DFT results

## AuAgCu$_{10}$ in #12
EAM (force field) results
v$_t$ (polycrystal): 1.429 km/s
θ$_D$ from elastic constants: 205.8 K

## orthorhombic Rb3KI4 in Cmmm
GGA-PBEsol results
v$_t$ (polycrystal): 1.243 km/s
θ$_D$ from elastic constants: 114.3 K

## Sc3Y2N5 in Immm
r²SCAN results
v$_t$ (polycrystal): 5.394 km/s
θ$_D$ from elastic constants: 758.4 K

## Ga$_3$Co$_4$Ge in #123
GGA-PBEsol results
v$_t$ (polycrystal): 2.573 km/s
θ$_D$ from elastic constants: 381.0 K

## GaAl4P5 in I-4m2
GGA-PBEsol results
v$_t$ (polycrystal): 4.166 km/s
θ$_D$ from elastic constants: 505.1 K

## GaIn$_3$Sb$_2$As$_2$ in #8
GGA-PBEsol results
v$_t$ (polycrystal): 2.079 km/s
θ$_D$ from elastic constants: 222.9 K

## Ag2In2SeSTe2 in C2
SevenNet-0 (machine-learned potential) results
v$_t$ (polycrystal): 1.297 km/s
θ$_D$ from elastic constants: 138.8 K

## CdMgSeTe in #24
GGA-PBEsol results
v$_t$ (polycrystal): 1.702 km/s
θ$_D$ from elastic constants: 183.0 K

## Al$_2$ScYO$_6$ in #148
GGA-PBEsol results
v$_t$ (polycrystal): 4.675 km/s
θ$_D$ from elastic constants: 683.1 K

## ZrHfGe$_2$O$_8$ in #82
PET-OMAD-S (machine-learned potential) results
v$_t$ (polycrystal): 3.552 km/s
θ$_D$ from elastic constants: 544.1 K

## Al3Ga2P3Se3 in Pmm2
MACE-MPA-0 (machine-learned potential) results
v$_t$ (polycrystal): 2.852 km/s
θ$_D$ from elastic constants: 333.0 K

## GaCu$_2$BTe$_2$Se$_2$ in #5
PET-MAD-S 1.6 (machine-learned potential) results
v$_t$ (polycrystal): 2.354 km/s
θ$_D$ from elastic constants: 279.3 K

## SiGeN$_2$ in #31
PET-OMat-S (machine-learned potential) results
v$_t$ (polycrystal): 4.253 km/s
θ$_D$ from elastic constants: 583.6 K

## InPd$_2$Zn in #123
LDA results
v$_t$ (polycrystal): 2.221 km/s
θ$_D$ from elastic constants: 301.3 K

## Mg$_3$CaTe$_4$ in #221
GGA-PBEsol results
v$_t$ (polycrystal): 2.494 km/s
θ$_D$ from elastic constants: 273.4 K

## K2Pt3Se4 in Fmmm
GGA-PBEsol results
v$_t$ (polycrystal): 1.024 km/s
θ$_D$ from elastic constants: 116.5 K

## BiSbSiO$_5$ in #8
GGA-PBEsol results
v$_t$ (polycrystal): 2.650 km/s
θ$_D$ from elastic constants: 365.8 K

## InScCs$_2$Te$_4$ in #5
GGA-PBEsol results
v$_t$ (polycrystal): 1.118 km/s
θ$_D$ from elastic constants: 106.8 K

## Al$_3$Cd$_3$SbAs$_2$Se$_3$ in #8
PET-MAD-S 1.6 (machine-learned potential) results
v$_t$ (polycrystal): 2.299 km/s
θ$_D$ from elastic constants: 256.1 K

## Ba$_2$IBr$_3$ in #115
PET-OMat-S+D3(BJ) (machine-learned potential) results
v$_t$ (polycrystal): 1.311 km/s
θ$_D$ from elastic constants: 128.1 K

## MnW$_3$Ta$_2$ in #166
GGA-PBEsol results
v$_t$ (polycrystal): 2.235 km/s
θ$_D$ from elastic constants: 297.3 K

## ZnBeTe$_2$ in #31
vdW-DF2 results
v$_t$ (polycrystal): 2.309 km/s
θ$_D$ from elastic constants: 251.4 K

## SrCu3O4 in P4/mmm
GGA-PBEsol results
v$_t$ (polycrystal): 2.726 km/s
θ$_D$ from elastic constants: 384.9 K

## SnIn$_2$TeO$_8$ in #65
GGA-PBEsol results
v$_t$ (polycrystal): 3.270 km/s
θ$_D$ from elastic constants: 469.8 K